compound	symmetry	case	theory	result
HfTi3Nb2Mo2 intermetallic	R3m, rhombohedral	-	r2SCAN	volume per atom 17.3 Å3/atom
Ca2LaTaO6 (calcium lanthanum tantalum oxide)	P21, monoclinic	-	r2SCAN	bulk modulus 138 GPa
LaOS	Cmce, orthorhombic	temperature: 300	Boltzmann equation in the hybrid HSE06	directionally averaged HSE06 κ_L at 300 K 5.8 W m-1 K-1; lattice contribution to the thermal conductivity at 300 K, minimized over direction (Boltzmann equation, HSE06 hybrid functional) 3.73 W m-1 K-1; max-to-min anisotropy ratio of the phonon thermal conductivity at 300 K from HSE06 BTE calculations 1.84; phonon ⟨Γ/ω⟩ at 300 K (HSE06, BTE) 2.06 %; wave-like tunneling fraction of κ_L at 300 K from the Boltzmann transport equation with HSE06 4.64 %
Cs3MoO4 (cesium molybdenum oxide)	Pnma, orthorhombic	-	r²SCAN+U	volume per atom 24.6 Å3/atom